Simulation summary

At the HSE06 level, N on O's site with added F near the interface of amorphous SiO2 on amorphous InGaZnO4 (model 2) (6.4 Å into the amorphous InGaZnO4 from interface 1) (remark: one site in one model; its depth differs with its charge; not checked against measurements) shows a binding energy (positive if bound) relative to interstitial F 7.0 Å into the amorphous InGaZnO4 (Fermi level at the CBM of amorphous InGaZnO4) of 0.55 eV.